{"formula": "P3̄m1 Ge₂Sb₂Te₅ (0001) on C2/c LuNbO₄ (010)", "xc": "r2SCAN+rVV10", "work of interfacial separation [J m⁻²]": 0.314, "minimum interfacial distance [angstrom]": 3.28, "interface dipole [eV]": -0.187}
{"formula": "Fm3̄m Al (110) on C2/c YNbO₄ (010), coincidence cell 2", "xc": "r2SCAN+rVV10", "minimum interfacial distance [angstrom]": 1.83, "interface dipole [eV]": 0.458}
{"formula": "I4/mmm In(001) on F-43m AlP(110)", "xc": "r2SCAN+rVV10", "minimum interfacial distance [angstrom]": 2.62, "interface dipole [eV]": -0.851}
{"formula": "P2₁3 PtAl (110)/Fm3̄m SnF₃ (110) Schottky contact", "xc": "r2SCAN+rVV10 with HSE06 band edges", "remark": "this method failed a lab check: a barrier's change between two metals on one substrate", "Schottky barrier to the conduction band [eV]": 0.805, "Schottky barrier to the valence band [eV]": 3.17}
{"formula": "P6₃mc ZnS (101̄0) [4H polytype] on P4mm PbTiO₃ (100)", "xc": "r2SCAN+rVV10", "work of interfacial separation [J m⁻²]": 0.881, "minimum interfacial distance [angstrom]": 1.99, "interface dipole [eV]": 1.20}
{"formula": "Fm3̄m TiN (100) on F4̄3m ZnTe (100)", "xc": "r2SCAN+rVV10", "minimum interfacial distance [angstrom]": 2.02, "interface dipole [eV]": -1.31}
{"formula": "Er2MgSi2", "sg": "P4/mbm", "case": "partner: GaN(10-10), face: (2 1 1)", "xc": "r2SCAN with HSE06's edges", "remark": "4f levels left out", "electron Schottky barrier at the interface with GaN(101̄0) from r2SCAN using HSE06 band edges [eV]": 0.82, "p-type Schottky barrier height on GaN(101̄0) (r2SCAN with HSE06 band edges) [eV]": 2.38}
{"formula": "I4₁/amd Sn (110) on C2/m CoGe (110), coincidence cell 2", "xc": "r2SCAN+rVV10", "work of interfacial separation [J m⁻²]": 2.56, "minimum interfacial distance [angstrom]": 2.50, "ΔΦ (Sn relative to CoGe) [eV]": -0.395}
{"formula": "Pm3̄m PbTiO₃ (110) on P2₁/c LaTaO₄ (001), coincidence cell 2", "xc": "r2SCAN+rVV10 with HSE06 band edges", "valence band lineup (PbTiO₃ measured from LaTaO₄) [eV]": 0.737, "conduction band lineup (PbTiO₃ measured from LaTaO₄) [eV]": -1.55}
{"formula": "Pm3̄n W (110) on I4/mmm HfH₂ (101), coincidence cell 3", "xc": "r2SCAN+rVV10", "work of interfacial separation [J m⁻²]": 3.83, "minimum interfacial distance [angstrom]": 1.84, "ΔΦ (W relative to HfH₂) [eV]": 1.03}
{"formula": "P-62m TaN(10-11) on Fm-3m ZrN(100)", "xc": "r2SCAN+rVV10", "work of interfacial separation [J m⁻²]": 2.18, "minimum interfacial distance [angstrom]": 2.16, "ΔΦ (TaN relative to ZrN) [eV]": 1.95}
{"formula": "I4₁/amd Mo₂N (001) on I4̄ ZnAl₂Te₄ (100)", "xc": "r2SCAN+rVV10", "minimum interfacial distance [angstrom]": 2.70, "interface dipole [eV]": -1.57}
{"formula": "P6₃/mmc Ti₂AlN (0001)/F4̄3m AlP (110) Schottky contact, coincidence cell 2", "xc": "r2SCAN+rVV10 with HSE06 band edges", "remark": "this method failed a lab check: a barrier's change between two metals on one substrate", "Schottky barrier to the conduction band [eV]": 0.425, "Schottky barrier to the valence band [eV]": 1.84}
{"formula": "GaSe on PbI2", "xc": "r2SCAN+rVV10 with HSE06 band edges", "remark": "this method failed a lab check: barrier for holes", "valence band lineup (PbI₂ measured from GaSe) [eV]": -0.456}
{"formula": "Au (111) contact to monolayer GaSe", "xc": "r2SCAN+rVV10", "rigid work of separation [J m⁻²]": 0.478, "interlayer distance [angstrom]": 3.04, "WF of the contact [eV]": 5.32, "vacuum level (VL) shift due to the added sheet [eV]": -0.915}
{"formula": "P4/nmm CaHBr(001) on F-43m CdSe(100)", "xc": "r2SCAN+rVV10 with HSE06 band edges", "valence band lineup (CaHBr measured from CdSe) [eV]": -1.98, "conduction band lineup (CaHBr measured from CdSe) [eV]": 1.78}